Computed values

fcc Cu Σ7(321)[-111] symmetric tilt GB with Ta solute, substitutional at Cu site, 1.05 solute atoms/nm²; LAK + Landauer transport (remark: the same calculation in r2SCAN missed its lab check on pure metals' clean boundaries; may not be converged); change in specific resistance relative to the clean grain boundary 0.178 fΩ m²; specific resistance (resistance × area) 0.340 fΩ m²; mean reflection coefficient for electrons 28.0 %; Landauer conductance per unit area 0.8224 ×10¹⁵ S/m²
hydroxylated α-Al2O3(0001), with 15.3 bridging OH per nm², band of the bend of OH bonded to two Al and Ru (the 2nd highest in wavenumber of 3 such; one mode per cell) at the reacting site after the step O-H* + RuCp2 → O-Ru(C5H5)* + CpH, 1.4 nm² cell; GGA-PBEsol (remark: not checked against measurements; the product may have lower forms; rough, from few k-points); I_IR per cell (in-plane, x + y) 93 km/mol
rhombohedral LaAlO3 (space group R-3c), Ge migration by the interstitial mechanism, path: the lowest for long-range travel, charge 0; r²SCAN (remark: rough, as the host's stress is far from linear; depends on the cell's size; a rival form or path lies close; it may have changed its form; not checked against measurements); minimum hopping barrier among orientations at ε = +1% under uniaxial stress σ ∥ [100] 1.757 eV
amorphous In-Ga-Zn oxide (In:Ga:Zn = 5:1:3), Ga atom (bonded to 4 O; 3.34 Å from the defect) at an O vacancy (charge 0; the missing O was bonded to 2 In and 2 Zn; nearest metals Zn at 1.6 Å, Zn at 1.7 Å, In at 2.0 Å, In at 2.3 Å and Ga at 3.3 Å); r²SCAN (remark: such values missed their lab check; a learned potential made the glass; the structure isn't a minimum in HSE06); C_Q(⁷¹Ga) -9.0 MHz; η (EFG) 0.63
amorphous In-Ga-Zn oxide (In:Ga:Zn = 2:1:2), Zn atom (bonded to 4 O; 2.36 Å from the defect) at an O vacancy holding two H (charge 0; as two H on metals; the missing O was bonded to 3 In and 1 Zn; nearest metals In at 2.0 Å, Zn at 2.1 Å, In at 2.2 Å, In at 2.3 Å and Zn at 3.6 Å); HSE06 on r2SCAN geometries (remark: such values missed their lab check; a learned potential made the glass); ⁶⁷Zn quadrupolar coupling constant C_Q -23.5 MHz
gas-phase protolysis Pt(CH3)2Cp(OH) + H2O → Pt(CH3)Cp(OH)2 + CH4; ωB97X-D3(BJ); Pt–C interatomic distance for the bond that reacts in the first reactant 2.04 Å; Pt–C Mayer bond order in the first reactant (reacting bond) 0.93; first reactant's Hirshfeld charge on platinum 0.53 e; r(H-O) for the reacting bond of reactant 2 0.96 Å; MBO of the reacting H–O bond in reactant 2 1.00
elementary step MoO(OH)Cl2(ads) + H(ads) → MoOCl2(ads) + H2O(ads) on tetragonal MoSi2(110) (Mo/Si termination); harmonic transition-state theory on RPBE//rev-vdW-DF2 (remark: the saddle is only one stage's, and another may be higher; DFT didn't follow the whole path); log10 of the forward rate coefficient in s⁻¹ per surface site at 200 °C, for unit coverages of the reactants -1.2; log10 of the forward rate coefficient in s⁻¹ per surface site at 300 °C, for unit coverages of the reactants 1.3; log10 of the forward rate coefficient in s⁻¹ per surface site at 400 °C, for unit coverages of the reactants 3.0; log10 of the reverse rate constant in s⁻¹ at 300 °C, per site at unit coverages 5.7
a-In–Ga–Zn–O with cation ratio In:Ga:Zn = 1:1:2, In atom (neighbours O at 2.09, 2.11, 2.16, 2.20 and 2.21 Å; nearest metal In at 3.03 Å; 6.34 Å from the defect) at an O vacancy with one H 3.1 Å away (charge 0; as H on metal; the missing O was bonded to 2 Ga and 1 Zn; the metals nearest to the vacant site are In at 1.9 Å, Zn at 2.2 Å, Ga at 2.7 Å, In at 3.0 Å and Ga at 3.1 Å); r²SCAN (remark: not checked against measurements; a learned potential made the glass; it may ionize in a larger cell; this method's Ga and In couplings were 30 to 70% too small in two measured radicals; the isotropic part lacks core polarization; this form is never the stable one in HSE06); a_iso(¹¹⁵In) 67.3 MHz; weakest principal hyperfine coupling to the indium-115 nucleus 66.8 MHz; second-strongest principal hyperfine coupling to the indium-115 nucleus 66.8 MHz; strongest principal hyperfine coupling to the indium-115 nucleus 68.2 MHz
zircon-type HfO4Si, N incorporated on the O sublattice, total spin moment of 1 μB in the +2 charge state and 0 μB in the +1 charge state, with a metastable structure in the +2 charge state; HSE (remark: one charge is never the lowest (negative U); the same atoms are lower as another defect; the spin is unsure; such energies were too low in their lab check); vertical luminescence energy for conduction-band electron capture, initial defect charge +2 4.82 eV; vertical optical transition energy for hole ionization at q = +2 2.42 eV
quartz (O2Si) (space group P3221), complex of B incorporated on the Si sublattice and Ge incorporated on the Si sublattice, total spin moment of 1 μB in the -2 charge state and 0 μB in the -3 charge state, with a metastable structure in the -2 charge state; HISS (remark: it has rearranged away from the named sites; one charge is never the lowest (negative U); the pair isn't bound at some charges; an unsure charge correction; this method missed its lab check); (2-/3-) thermodynamic transition level above the valence band edge 6.04 eV; (2-/3-) thermodynamic transition level below the conduction band edge 2.93 eV
non-crystalline In-Ga oxide of metal composition In:Ga = 1:1, O atom (neighbours Ga at 1.87 Å (which has 5 O), In at 2.09 Å (5 O), In at 2.12 Å (5 O); 2.28 Å from the defect) at an O vacancy (charge +2; the missing O was bonded to 2 In and 2 Ga; nearest metals Ga at 2.0 Å, Ga at 2.1 Å, In at 2.4 Å, In at 2.5 Å and Ga at 3.2 Å); r²SCAN (remark: such values missed their lab check; a learned potential made the glass; the sign means little, as η is near 1); nuclear quadrupole coupling constant C_Q of ¹⁷O 3.84 MHz; η (EFG) 0.90
a-Si2N2O (1.7 NH2 nm⁻², 3.4 OH nm⁻², 3.4 NH nm⁻²), etch step (*N)(*O)2Si(NH2) + HF(g) → (*N)(*O)2SiF + NH3(g) (HF replacing NH2), Si center, neighbors before reaction O (1.63 Å), O (1.64 Å), N (1.71 Å) and N (1.72 Å), scission of the 1.71 Å bond, 1.18 nm² cell; rev-vdW-DF2//r2SCAN+rVV10 (remark: not checked against measurements; one patch of a glass that a learned potential made; one site of one small amorphous model; the surface is metastable, as it has a lower form); reactant adsorption energy (negative if bound) -0.94 eV
W-site V in amorphous W64B20N16, arithmetic mean over sites; r²SCAN (remark: not checked against measurements; a learned potential made the glass; sites were chosen for an easy hop of the host's atom); attractive interaction energy with a neighbouring W vacancy (negative if repulsive) -0.06 eV; vacancy exchange barrier with a neighboring W vacancy 0.74 eV; vacancy-assisted diffusion activation energy measured from the W self-diffusion value (difference of migration barriers, less the binding to the vacancy) -0.08 eV
reaction of PtCl2(CO)2 with SiHCl3 to form Pt(SiCl3)Cl(CO)2 and HCl in the gas phase; ωB97M-V//ωB97X-D3(BJ); Eckart transmission coefficient for the highest-energy transition state at 100 °C 1; Eckart transmission coefficient for the highest-energy transition state at 200 °C 1; Eckart transmission coefficient for the highest-energy transition state at 300 °C 1; Eckart transmission coefficient for the highest-energy transition state at 400 °C 1
gas-phase dissociative electron attachment e⁻ + AlMe2(NEt2) → AlMe(NEt2) + CH3⁻; CCSD(T)//ωB97X-D3(BJ) (remark: not checked against measurements); thermochemical onset at 0 K 3.52 eV
non-crystalline In-Ga oxide of metal composition In:Ga = 2:1, O atom (bonded to 1 In and 2 Ga; 2.78 Å from the defect) at an O vacancy (charge +2; the missing O was bonded to 3 Ga; nearest metals Ga at 2.2 Å, Ga at 2.5 Å, Ga at 2.6 Å, Ga at 2.8 Å and Ga at 3.1 Å); r²SCAN (remark: such values missed their lab check; a learned potential made the glass; the structure isn't a minimum in HSE06); nuclear quadrupole coupling constant C_Q of ¹⁷O 6.27 MHz; η (EFG) 0.71
NaCl-type AlN with Sb substituting 4.17% of the cations, fully relaxed, single Al46Sb2N48 SQS; GGA-PBEsol (remark: the same calculation in r2SCAN+rVV10 missed its lab check); total energy difference with respect to the wurtzite phase 293.2 meV per formula unit
reaction HN(CH3)2* → N(CH3)2* + H* on Al-terminated γ-TiAl(110) precovered with 8.8 C per nm², slab area 1.37 × 10⁻¹⁴ cm² per cell; harmonic transition-state theory on optB88-vdW//rev-vdW-DF2 (remark: the same calculation in rev-vdW-DF2 missed its lab check on clean surfaces' barriers; the layer has a lower arrangement that the search missed; the surface itself rearranges; counts from the reactant's rearranged layer; may include a further rebuilding of the surface; the layer is metastable; any barrier to entering the layer is left out); log10 of the reactive sticking probability at 300 °C, assuming no blocking by the layer 0.0
GaN(10-10), with one NH2 on each top Ga and one H on each top N, Hf atom (in C6H18HfN3; bonded to 3 N, and to 2 N of the surface) of the adsorbed product of the step N-H* + Hf(NMe2)4 → N-Hf(NMe2)3* + HNMe2, coverage 1.01 per nm²; HSE06 ΔSCF on r2SCAN+rVV10 geometries (remark: not checked against measurements; the product may have lower forms; less sure for a transition metal in a compound); Hf 4f7/2 binding energy shift relative to Hf bonded to 4 N in gas-phase Hf(NMe2)4 -1.15 eV
amorphous Ga-Zn oxide (Ga:Zn = 5:1), Ga atom (with a share of the trapped electrons; neighbours O at 1.91, 1.91 and 1.92 Å; nearest metal Zn at 2.48 Å; 1.78 Å from the defect) at an O vacancy holding one H (charge -1; as H on metal; the missing O was bonded to 2 Ga and 2 Zn; nearest metals Zn at 1.6 Å, Ga at 1.8 Å, Ga at 2.1 Å, Zn at 2.2 Å and Ga at 3.2 Å); r²SCAN (remark: a learned potential made the glass; metals trap two of the electrons); Δn_s in the atomic sphere relative to the same atom without the defect 0.16
Mo(110)–monoclinic HfO2(010)–Mo(110) junction with O added at an areal density of 5.6 nm⁻², Al on Hf's site (3.3 Å into the monoclinic HfO2(010) from the electrode's outer plane; nearest its centre are Al at 0.0 Å, O at 1.8 Å and O at 1.8 Å) in a stack; PBEsol on r2SCAN geometries (remark: atoms' shifts narrowly missed their lab check; one small model of the interface; atoms move off their sites); initial-state contribution to the defect-induced Hf 4f binding-energy shift of an atom 3.0 Å from the defect's center -0.09 eV; initial-state contribution to the defect-induced Hf 4f binding-energy shift of an atom 3.1 Å from the defect's center -0.12 eV; initial-state contribution to the defect-induced Hf 4f binding-energy shift of an atom 3.2 Å from the defect's center 0.04 eV; initial-state contribution to the defect-induced O 1s binding-energy shift of an atom 3.5 Å from the defect's center 0.02 eV; initial-state contribution to the defect-induced Mo 3d binding-energy shift of an atom 3.5 Å from the defect's center 0.04 eV; initial-state Hf 4f BE shift due to the defect for the atom with the 3rd highest of 3 distinct values 3.6 Å from its center 0.00 eV
non-crystalline In-Zn oxide of metal composition In:Zn = 5:1, In atom (neighbours O at 2.14, 2.15, 2.16 and 2.26 Å; H at 1.79 Å; nearest metal Zn at 3.04 Å; 1.79 Å from the defect) at an O vacancy holding one H (charge +1; as H on metal; the missing O was bonded to 4 In; nearest metals In at 2.0 Å, In at 2.4 Å, In at 2.4 Å, In at 2.9 Å and In at 3.4 Å); r²SCAN (remark: such values missed their lab check, which had only other elements; a learned potential made the glass); ¹¹⁵In NQCC (C_Q) -318 MHz; η (EFG) 0.66
Ti (space group P63/mmc), interstitial Ni; PBEsol on r2SCAN geometries (remark: not checked against measurements); E_sol(Ni) vs. bulk Ni 1.12 eV
adsorbate-free Ir(111) surface, ordered monolayer of the sulfonic acid C12H26O3S (R-SO3H → RSO3* + ½ H2, R = dodecyl), Γ = 4.49 molecules nm⁻², 2/cell; optB88-vdW on rev-vdW-DF2 geometries (remark: not checked against measurements; a thicker slab probably binds a little more strongly); energy of reaction per attached molecule starting from the unfunctionalised substrate and the gas (negative if downhill) -2.37 eV
free-standing (100) slab of polar orthorhombic (Pca21) Hf0.5Zr0.5O2 with 6 cation layers, polar direction c, Hf/Zr/Hf/Zr plane sequence, each surface loses 2 O per 26 Å² cell and gains 2 F per O lost; HSE06 on r2SCAN+rVV10 geometries (remark: not checked against measurements; the bare film is only metastable); total-energy change per oxygen atom of the bare film replaced by 2 F, with uptake of HF and release of H2O (exothermic if negative) -2.022 eV; change in ionization potential relative to the bare film (from the bulk VBM, averaged over both surfaces) 1.65 eV
a-In–Ga–Zn–O with cation ratio In:Ga:Zn = 1:2:1, In atom (bonded to 5 O at 2.02 to 2.25 Å), defect-free, melt-quenched sample 6; LAK on r2SCAN geometries (remark: such values missed their lab check, which had only other elements; a learned potential made the glass); ¹¹⁵In NQCC (C_Q) -232 MHz
bare anatase TiO2(101), surface O atom (bonded to 3 Ti, and to Cl of the adsorbate; 0.5 Å below the adsorbate-free surface's top heavy atom) beside intact adsorbed ClF3, coverage 0.86 per nm²; r2SCAN on r2SCAN+rVV10 geometries (remark: at best metastable, as a reacted form is lower); Q_Bader of O (ground state) -1.10 e; QTAIM charge of O in the presence of the core hole, including the hole's charge -0.74 e
w-AlN, complex of B incorporated on the Al sublattice and Y incorporated on the Al sublattice, charge +1, spin 1/2, about Cs symmetry, nucleus: Al with 4 N at 1.87 to 1.89 Å, 4.61 Å from the atom with the most spin, mean of 2 alike; r2SCAN on HSE06 geometries; ²⁷Al quadrupolar coupling constant -1.46 MHz; Voronoi spin population of the atom 0.004 electrons
zinc-blende AsGa (space group F-43m), Rh incorporated on the Ga sublattice, charge +2, atom: Ga with 4 As at 2.44 to 2.52 Å, 4.0 Å from the defect; PBEsol ΔSCF on r2SCAN geometries (remark: such values missed their lab check, which had only other elements; one k-point can split like atoms by about 0.3 eV); Ga 2p core-level shift (CLS) referenced to the ideal bulk crystal 0.30 eV
trigonal FOY, Re incorporated on the Y sublattice; HSE; nearest-neighbour distance d_NN of Re (neighbour: O), charge +1 1.99 Å; Δr(Re) from the lattice site, q = +1 0.25 Å; nearest-neighbour distance d_NN of Re (neighbour: O), charge 0 1.95 Å; Δr(Re) from the lattice site, q = 0 0.72 Å; nearest-neighbour distance d_NN of Re (neighbour: O), charge -1 1.96 Å; Δr(Re) from the lattice site, q = -1 1.00 Å
the reaction Rh(MeCp)(chd)* + O* → Rh(chd)* + cyclo[C(CH3)(O)CHCHCHCH]* on Rh(100), chd: 1,3-cyclohexadiene; harmonic transition-state theory on rev-vdW-DF2 (remark: this method missed its lab check on barriers; an adsorbed state has a lower form, perhaps behind a barrier; the path may rise further; only an estimate, as no saddle converged); log10 of the forward rate coefficient in s⁻¹ per surface site at 200 °C, for unit coverages of the reactants 7.2; log10 of the forward rate coefficient in s⁻¹ per surface site at 300 °C, for unit coverages of the reactants 8.0; log10 of the forward rate coefficient in s⁻¹ per surface site at 400 °C, for unit coverages of the reactants 8.5
bare monoclinic-phase ZrO2(-111), reaction ZnEt2 → ZnEt* + Et* (dissociative adsorption), simulation box cross-sectional area: 1.33 nm2; r2SCAN+rVV10 (remark: the saddle may be that of another motion; charges from the smooth valence density); Bader atomic charge on the reacting Zr centre at the saddle point 2.58 e; Bader atomic charge on the reacting O centre at the saddle point -1.27 e; Bader atomic charge on the reacting Zn centre at the saddle point 0.97 e; Bader atomic charge on the reacting C centre at the saddle point -0.37 e